formula  space group  system  theory  remark  result
AlSb  -  Al-site Ge, substitution level 1/27  mBEEF  doubtful  net μ$_{spin}$ per cell 0.250 μ_B; maximum local spin moment 0.032 μ_B
InGaAl4As6  Cm, no. 8  neutral arsenic-site vacancy (site 1 of 6), simulation box of 36 atoms  r2SCAN  -  net μ$_{spin}$ per cell 1 μ_B; maximum local spin moment 0.188 μ_B
γ-Na$_2$MoO$_4$  -  Mo-site vanadium, substitution level 1/4  PBEsol  -  net μ$_{spin}$ per cell 1 μ_B; maximum local spin moment 0.212 μ_B
hexagonal CdSe  -  Cd-site Fe, substitution level 1/18  r2SCAN  doubtful: the moment doesn't fit the electron count, so bands are partly filled on this k-mesh  net μ$_{spin}$ per cell 4.115 μ_B; maximum local spin moment 3.499 μ_B
LaFeO$_3$  Pnma  O-site S (5-fold site), substitution level 1/24  PBEsol  doubtful  net μ$_{spin}$ per cell 24.12 μ_B
spinel GeCu$_2$O$_4$  -  Ge-site Ga, substitution level 1/4  LDA+U  doubtful  net μ$_{spin}$ per cell 0.004 μ_B; maximum local spin moment 0.585 μ_B
Hf2TiS4Se2  -  neutral S vacancy (next to 3 Hf) in a sheet, 27-atom cell  optPBE-vdW  -  net μ$_{spin}$ per cell 0.039 μ_B; maximum local spin moment 0.032 μ_B
InAlS2  Pnma  neutral Al vacancy, 32-atom cell  rVV10  doubtful  net μ$_{spin}$ per cell 0.330 μ_B; maximum local spin moment 0.040 μ_B
VTaO$_4$  C2/m  neutral vanadium-site vacancy, 36-atom host supercell  r2SCAN+D3(BJ)-ATM  -  net μ$_{spin}$ per cell 7 μ_B; maximum local spin moment 1.541 μ_B
InAl$_3$As$_2$Sb$_2$  Cmm2  neutral As-site vacancy, 32-atom host supercell  SCAN+rVV10  doubtful: the moment doesn't fit the electron count, so bands are partly filled on this k-mesh  net μ$_{spin}$ per cell 0.778 μ_B; maximum local spin moment 0.053 μ_B
ordered CdS$_{0.5}$Se$_{0.5}$  Pmm2  S-site Bi (site 2 of 2), substitution level 1/6  DD-RSH-CAM  -  net μ$_{spin}$ per cell 1 μ_B; maximum local spin moment 0.342 μ_B
ZnN$_6$  C2  Zn-site As, substitution level 1/4  PBEsol  -  net μ$_{spin}$ per cell 1 μ_B; maximum local spin moment 0.234 μ_B
Cu$_2$CoSiO$_5$  C2/m  neutral Si-on-Co antisite, 36-atom host supercell  vdW-DF2  doubtful: the moment doesn't fit the electron count, so bands are partly filled on this k-mesh  net μ$_{spin}$ per cell 13.13 μ_B; maximum local spin moment 2.578 μ_B
BeHgGeSe$_4$  I$\bar{4}$  Ge-site Sb, substitution level 1/5  MS-B86bl  -  net μ$_{spin}$ per cell 0.925 μ_B; maximum local spin moment 0.120 μ_B
B$_8$N$_3$P$_4$As  Pmm2  B-site Ge (site 1 of 6), substitution level 1/32  PBEsol  doubtful  net μ$_{spin}$ per cell 0.333 μ_B; maximum local spin moment 0.050 μ_B
RhFeNi2O6  R3  neutral Ni-on-Rh antisite, 40-atom cell  r2SCAN+rVV10  -  net μ$_{spin}$ per cell 29 μ_B; maximum local spin moment 3.862 μ_B